First-principles data

1. molybdenite (molybdenum disulfide) in P6_3/mmc, Hf(Mo): r2SCAN+rVV10 with HSE06 band edges (remark: spin-orbit coupling matters here, and is left out; less sure for a partly filled d or f shell) acceptor ionization energy (-/0) 0.38 eV, (-/0) level's depth below the conduction band minimum 1.10 eV, (2-/-) level relative to the valence band maximum 0.79 eV, (2-/-) level's depth below the conduction band minimum 0.68 eV
2. tetragonal hafnium oxide, Mg(Hf): r2SCAN with HSE06 band edges (remark: the host's gap may be too narrow; the carriers probably lie mostly on the host's atoms) (0/2+) level relative to the valence band maximum 0.87 eV, (0/2+) level's depth below the conduction band minimum 5.50 eV, (2-/0) level relative to the valence band maximum 1.45 eV, (2-/0) level's depth below the conduction band minimum 4.92 eV
3. Mo substituting for B in free-standing single-layer h-BN: r2SCAN+rVV10 with spin–orbit coupling (remark: such values missed their lab check) (0/+) level relative to the valence band maximum 0.40 eV, charge-state transition energy E(+1/0) on the absolute vacuum scale -5.64 eV
4. polar orthorhombic zirconia, Ru(Zr): r2SCAN with HSE06 band edges (remark: not converged with the cell's size; less sure for a partly filled d or f shell; a charge may not be stable; the carriers may be the host's own; the host's gap may be too narrow) (3+/4+) level relative to the valence band maximum 0.27 eV, (3+/4+) level's depth below the conduction band minimum 5.23 eV
5. zinc-blende GaAs in F-43m, vacancy of Ga, net spin 1 μB at charge -2 and 0 μB at charge -3: DFT-r2SCAN (remark: this method missed its lab check) (3-/2-) level relative to the valence band maximum 0.57 eV, (3-/2-) level's depth below the conduction band minimum 0.39 eV
6. alpha-alumina, P(i): G0W0@r2SCAN + r2SCAN relaxation energies (remark: a lower state may be missing; not converged with the cell's size; an unsure finite-size correction; the host's gap may be too narrow; not checked against measurements) (4+/5+) level relative to the valence band maximum 2.33 eV, (3+/4+) level relative to the valence band maximum 2.66 eV
7. indium gallium zinc oxide in R3m, Li(Zn): r2SCAN with HSE06 band edges + a polaron self-interaction correction (remark: the host's gap may be too narrow; the carriers probably lie mostly on the host's atoms; this method missed its lab check) acceptor ionization energy (-/0) 0.81 eV, (-/0) level's depth below the conduction band minimum 2.21 eV
8. B-Nb2O5 in C2/c, W on Nb's site: DD-RSH-CAM (remark: spin-orbit coupling matters here, and is left out; less sure for a partly filled d or f shell; a lower state may be missing) (0/+) level relative to the valence band maximum 4.07 eV, donor ionization energy (0/+) 0.89 eV, acceptor ionization energy (-/0) 4.56 eV, (-/0) level's depth below the conduction band minimum 0.41 eV
9. β-Ga2O3 in C2/m, Ca on Ga's site, in its lowest form at each charge: DD-r2SCAN (remark: not checked against measurements) (0/+) level relative to the valence band maximum 1.11 eV, pressure coefficient of the energy separation from the VBM up to the (+1/0) level -3 meV/GPa, ∂(E_CBM − ε(+1/0))/∂P 48 meV/GPa
10. 3C-silicon carbide, V(Si), spin magnetic moments of 0 and 1 μB in charge states 0 and -1, respectively, metastable in charge state -1: DFT-HSE06 (remark: the spin is unsure; may be a broken-symmetry spin state) acceptor ionization energy (-/0) 1.59 eV, (-/0) level's depth below the conduction band minimum 0.63 eV
11. adatom of H on the S face on free-standing monolayer WSSe (Janus 2H): DFT-HSE06 (remark: the same atoms are lower as another defect; such values missed their lab check) (0/+) level relative to the valence band maximum 1.37 eV, donor ionization energy (0/+) 0.87 eV, charge-state transition energy E(+1/0) on the absolute vacuum scale -4.44 eV, acceptor ionization energy (-/0) 2.06 eV, (-/0) level's depth below the conduction band minimum 0.18 eV, charge-state transition energy E(0/-1) on the absolute vacuum scale -3.76 eV
12. α-quartz SiO2 in P3221, Bi on Si's site, in its lowest form at each charge: DFT-HSE06 (remark: not checked against measurements) (0/+) level relative to the valence band maximum 2.04 eV, pressure coefficient of the energy separation from the VBM up to the (+1/0) level 109 meV/GPa, ∂(E_CBM − ε(+1/0))/∂P -4 meV/GPa
13. gallium antimonide-I, Zn(i): r2SCAN+rVV10 with HSE06 band edges (remark: an unsure finite-size correction; a lower state may be missing; spin-orbit coupling matters here, and is left out; a charge may not be stable) (0/2+) level relative to the valence band maximum 0.19 eV, (0/2+) level's depth below the conduction band minimum 0.69 eV
14. wurtzite AlN in P63mc, As on N's site: DFT-HSE06 (remark: a charge may not be stable; an unsure finite-size correction; the host's gap may be too narrow) (3+/6+) level relative to the valence band maximum 0.25 eV, (3+/6+) level's depth below the conduction band minimum 5.35 eV
15. tetragonal PbTiO3 in P4mm, interstitial Na: HSE06 + a hydrogenic model with r2SCAN's band mass (remark: a lower state may be missing; the host's gap is unsure; this method missed its lab check) (0/+) level relative to the valence band maximum 3.14 eV, donor ionization energy (0/+) 0.01 eV
16. sinoite (disilicon dinitride oxide), Pd(Si): G0W0@r2SCAN + r2SCAN relaxation energies (remark: less sure for a partly filled d or f shell; a charge may not be stable; the carriers may be the host's own; the host's gap may be too narrow; a doubtful quasiparticle; not converged with the cell's size; not checked against measurements) (+/2+) level relative to the valence band maximum 0.14 eV
17. B-Ta2O5 in C2/c, Si on O's site, on the 4e site with 2 Ta neighbours at a mean 1.91 Å: r2SCAN with HSE06 band edges (remark: a lower state may be missing; the host's gap is unsure) (2+/4+) level relative to the valence band maximum 3.77 eV, (2+/4+) level's depth below the conduction band minimum 0.97 eV
18. wurtzite BeO in P63mc, interstitial Ru: G0W0@r2SCAN + r2SCAN relaxation energies (remark: a lower state may be missing; less sure for a partly filled d or f shell; the host's gap may be too narrow; not converged with the cell's size; not checked against measurements) (0/+) level relative to the valence band maximum 6.72 eV, acceptor ionization energy (-/0) 7.15 eV, (2-/-) level relative to the valence band maximum 8.00 eV
19. single Ni atom adsorbed on free-standing pentagonal PdSe2 monolayer: DFT-HSE06 (remark: the carrier is lower when delocalised; such values missed their lab check) (0/+) level relative to the valence band maximum -0.40 eV, donor ionization energy (0/+) 2.61 eV, charge-state transition energy E(+1/0) on the absolute vacuum scale -6.37 eV
20. Y_W–V_S complex in free-standing monolayer 2H-WS2: dielectric-dependent range-separated hybrid r2SCAN (remark: such values missed their lab check) (0/+) level relative to the valence band maximum 0.35 eV, donor ionization energy (0/+) 2.58 eV, charge-state transition energy E(+1/0) on the absolute vacuum scale -6.08 eV, acceptor ionization energy (-/0) 1.35 eV, (-/0) level's depth below the conduction band minimum 1.58 eV, charge-state transition energy E(0/-1) on the absolute vacuum scale -5.08 eV
21. wurtzite GaN in P63mc, Cr on Ga's site: r2SCAN with HSE06 band edges (remark: less sure for a partly filled d or f shell; a charge may not be stable; an unsure finite-size correction; the host's gap may be too narrow; this method missed its lab check) (2+/3+) level relative to the valence band maximum 0.04 eV, (2+/3+) level's depth below the conduction band minimum 3.17 eV
22. β-silicon nitride, Fe(Si), spin magnetic moments of 5 and 4 μB in charge states -1 and -2, respectively: DD-r2SCAN (2-/-) level relative to the valence band maximum 4.34 eV, (2-/-) level's depth below the conduction band minimum 2.61 eV
23. c-silicon, Cu(Si), spin magnetic moments of 0 and 1 μB in charge states -1 and -2, respectively: DFT-r2SCAN (remark: the spin is unsure; this method missed its lab check) (2-/-) level relative to the valence band maximum 0.75 eV, (2-/-) level's depth below the conduction band minimum 0.02 eV; vs experiment: Si (Fd-3m): defect level below the conduction band = 0.167 eV (for Cu, substitutional, double acceptor, -/2- transition, thermal activation energy, DLTS), defect level below the conduction band = 0.167 eV (for Cu, substitutional, double acceptor (-/2-), DLTS activation energy)
24. In3AlAs4 in P-43m, Si(In), chemically ordered alloy: DD-RSH-CAM + a hydrogenic model with r2SCAN's band mass (remark: spin-orbit coupling matters here, and is left out; this method missed its lab check) (0/+) level relative to the valence band maximum 1.15 eV, donor ionization energy (0/+) 0.00 eV